| Formula | Case | Functional | min. Ti-S distance (centre to ligand) [Å] | Maximum centre-to-ligand Ti–S distance [Å] | Narrowest S–Ti–S angle [deg] | Largest sulfur–titanium–sulfur bond angle [deg] |
|---|---|---|---|---|---|---|
| gaseous Ti(SH)3⁻ | triplet, anion of: tris(sulfanyl)titanium | ωB97X-D3(BJ) | 2.412 | 2.421 | 118 | 123 |